When Si_Zr substitutional defect in amorphous ZrB$_2$ (average over sites) is calculated with RPBE on r2SCAN geometries (remark: not checked against measurements; a learned potential made the glass; some hops differ from the host atom's; only 2 sites gave a value; sites were chosen for an easy hop of the host's atom), the activation energy of the vacancy hop relative to Zr's own (barrier difference less binding) is -0.77 eV.
When Mg_Zr substitutional defect in amorphous Ru$_{50}$Zr$_{50}$ (average over sites) is calculated with RPBE on r2SCAN geometries (remark: the same calculation in r2SCAN missed its lab check; a learned potential made the glass; only 1 site gave a value; sites were chosen for an easy hop of the host's atom), the activation energy of the vacancy hop relative to Zr's own (barrier difference less binding) is -0.13 eV.